DFT results

gas-phase silylation reaction SiH2Cl2 + Si2Cl6 → SiHCl2SiCl3 + SiHCl3 by CCSD(T)//ωB97X-D3(BJ) (remark: not checked against measurements) → enthalpy of activation at 298 K (singlet pathway, from separated reactants) 286.0 kJ/mol
gas-phase reaction TiCl4 + H2S → TiCl3(SH) + HCl by ωB97M-V//PBE0-D3(BJ) (remark: not checked against measurements; the barrier from the reactants' complex may be much higher) → one-step enthalpic barrier at 298 K, measured from the isolated reactants 91.8 kJ/mol, ΔG^‡ at 298 K, 1 bar for one step, referenced to isolated reactants 131 kJ/mol, ΔG^‡ at 500 K, 1 bar for one step, referenced to isolated reactants 159 kJ/mol, ΔG^‡ at 700 K, 1 bar for one step, referenced to isolated reactants 186 kJ/mol
gas-phase reaction B(nBu)Cl2 → BHCl2 + C4H8, C4H8: 1-butene by PBE0-D3(BJ) (remark: the same calculation in ωB97M-V missed its lab check) → one-step enthalpic barrier at 298 K 148.4 kJ/mol, ΔS‡ (298 K, 1 bar), one step -12 J/(mol K)
gas-phase reaction AlEtCl2 → AlHCl2 + C2H4 by PBE0-D3(BJ) (remark: the same calculation in ωB97M-V missed its lab check) → one-step enthalpic barrier at 298 K 148.1 kJ/mol, ΔS‡ (298 K, 1 bar), one step -20 J/(mol K)
gas-phase reaction Hf(CH3O)3Cp + HOSiH2OSiH2OH → Hf(OSiH2OSiH2OH)(CH3O)2Cp + CH3OH, second reactant: a molecular model of a pair of neighbouring silanols; surface modeled: silica by PBE0-D3(BJ)//ωB97X-D3(BJ) (remark: not checked against measurements; the saddle lies below the separated products; a proton relay through the neighboring OH wasn't searched, and can be far lower) → enthalpy of activation at 298 K (singlet pathway, from separated reactants) -59.1 kJ/mol
metathesis reaction Ga(CH3)3 + SiCl4 → Ga(CH3)2Cl + SiCl3CH3 in the gas phase by PW6B95-D3(BJ)//ωB97X-D3(BJ) (remark: not checked against measurements) → enthalpy of activation at 298 K (singlet pathway, from separated reactants) 96.5 kJ/mol
gas-phase reaction MoO2HBr → MoO2 + HBr by r2SCAN-D4//PBE0-D3(BJ) (remark: not checked against measurements; the saddle lies below the separated products; the products need a change of spin) → one-step enthalpic barrier at 298 K 266.1 kJ/mol
metathesis reaction CuCl + SiH(CH3)3 → CuH + SiCl(CH3)3 in the gas phase by PW6B95-D3(BJ)//ωB97X-D3(BJ) (remark: not checked against measurements; the saddle lies below the separated products) → enthalpy of activation at 298 K (singlet pathway, from separated reactants) -7.2 kJ/mol
the gas-phase reaction GaCl2(NHiPr) → GaCl2(NH2) + propene by CCSD(T)//PBE0-D3(BJ) (remark: not checked against measurements) → one-step enthalpic barrier at 298 K 309.5 kJ/mol
gas-phase reaction NbF5 + SiH4 → NbHF4 + SiH3F by ωB97M-V//PBE0-D3(BJ) (remark: not checked against measurements) → one-step enthalpic barrier at 298 K, measured from the isolated reactants 73.7 kJ/mol, ΔG^‡ at 298 K, 1 bar for one step, referenced to isolated reactants 114 kJ/mol, ΔG^‡ at 500 K, 1 bar for one step, referenced to isolated reactants 142 kJ/mol, ΔG^‡ at 700 K, 1 bar for one step, referenced to isolated reactants 170 kJ/mol
gas-phase reaction Si(CH3)3(N(CH3)2) + HOSiH2OSiH2OH → Si(CH3)3(OSiH2OSiH2OH) + HN(CH3)2, second reactant: a molecular model of a pair of neighbouring silanols; surface modeled: silica by PW6B95-D3(BJ)//ωB97X-D3(BJ) (remark: not checked against measurements; a proton relay through the neighboring OH wasn't searched, and can be far lower; part of the path wasn't followed, so the barrier may be higher) → enthalpy of activation at 298 K (singlet pathway, from separated reactants) 21.6 kJ/mol
gas-phase oxidative addition Rh(hfac)(CO)2 + SiH4 → RhH(SiH3)(hfac)(CO)2, hfac: hexafluoroacetylacetonate by PBE0-D3(BJ)//ωB97X-D3(BJ) (remark: the same calculation in ωB97M-V missed its lab check on activation energies) → enthalpy of activation at 298 K (singlet pathway, from separated reactants) 44.5 kJ/mol
gas-phase reaction Ti(C5Me5)Et3 → Ti(C5Me5)HEt2 + C2H4 by ωB97M(2)//PBE0-D3(BJ) (remark: not checked against measurements) → one-step enthalpic barrier at 298 K 132.1 kJ/mol
metathesis reaction Ni(CH2CHCH2)2 + SiH2Cl2 → Ni(CH2CHCH2)Cl + SiH2ClCH2CHCH2 in the gas phase by r2SCAN-D4//ωB97X-D3(BJ) (remark: not checked against measurements; the saddle lies below the separated products) → enthalpy of activation at 298 K (singlet pathway, from separated reactants) 48.9 kJ/mol
gas-phase reaction Si(NMe2)3(OiPr) → SiH(NMe2)3 + Me2CO by ωB97M(2)//PBE0-D3(BJ) (remark: not checked against measurements) → one-step enthalpic barrier at 298 K 287.6 kJ/mol
gas-phase reaction Ir(thd)(C2H4)2 + H2 → IrH(C2H4)2 + Hthd, thd: 2,2,6,6-tetramethyl-3,5-heptanedionato by r2SCAN-D4//PBE0-D3(BJ) (remark: not checked against measurements; the saddle lies below the separated products; oxidative addition wasn't searched) → one-step enthalpic barrier at 298 K, measured from the isolated reactants 114.2 kJ/mol
the gas-phase reaction Al(CH3)I2 → AlI + CH3I by rev-vdW-DF2//PBE0-D3(BJ) (remark: the same calculation in ωB97M-V missed its lab check on main-group barriers) → enthalpy barrier at 298 K for one step 329.9 kJ/mol
oxidative addition reaction RhH(CO)3 + NH3 → RhH2(NH2)(CO)3 in the gas phase by CCSD(T)//ωB97X-D3(BJ) (remark: the same calculation in ωB97M-V missed its lab check on activation energies; its basis overbinds saddles with such heavy atoms, so the barrier is probably too low) → enthalpy of activation at 298 K (singlet pathway, from separated reactants) 140.9 kJ/mol
gas-phase oxygen transfer Ru(chd)(CO)2 + N2O → RuO(chd)(CO)2 + N2, chd: 1,3-cyclohexadiene by PBE0-D3(BJ)//ωB97X-D3(BJ) (remark: the same calculation in ωB97M-V missed its lab check on activation energies; a lower saddle may exist) → enthalpy of activation at 298 K (singlet pathway, from separated reactants) 128.9 kJ/mol
gas-phase reaction HfCp2(NMe2)2 → HfCp2H(NMe2) + MeN=CH2 by ωB97M-V//PBE0-D3(BJ) (remark: not checked against measurements) → one-step enthalpic barrier at 298 K 215.5 kJ/mol, ΔG‡ (298 K, 1 bar), one step 218 kJ/mol, ΔG‡ (500 K, 1 bar), one step 219 kJ/mol, ΔG‡ (700 K, 1 bar), one step 222 kJ/mol
gas-phase reaction Hf(MeCp)2(CH3)2 + Si(NH2)4 → Hf(MeCp)2(CH3)(NH2) + Si(CH3)(NH2)3, second reactant: a molecular model of an amino group; surface modeled: silicon nitride by ωB97M-V//ωB97X-D3(BJ) (remark: not checked against measurements; another of the model's groups binds in the highest saddle, which may lie too low; part of the path wasn't followed, so the barrier may be higher) → enthalpy of activation at 298 K (singlet pathway, from separated reactants) 84.7 kJ/mol
gas-phase reaction Pb(NEt2)4 → Pb(NHEt)(NEt2)3 + C2H4 by PBE0-D3(BJ) (remark: not checked against measurements) → one-step enthalpic barrier at 298 K 219.5 kJ/mol, ΔS‡ (298 K, 1 bar), one step 0 J/(mol K)
gas-phase reaction SiH4 + NH3 → SiH3(NH2) + H2 by r2SCAN-D4//PBE0-D3(BJ) (remark: not checked against measurements; the barrier from the reactants' complex may be much higher) → one-step enthalpic barrier at 298 K, measured from the isolated reactants 155.8 kJ/mol
the gas-phase reaction CoCp(CO) + Si(OH)(NH2)3 → CoH(OSi(NH2)3)Cp(CO), second reactant: a molecular model of a silanol on nitride; surface modeled: silicon nitride by ωB97M-V//ωB97X-D3(BJ) (remark: not checked against measurements) → enthalpy of activation at 298 K (singlet pathway, from separated reactants) 97.1 kJ/mol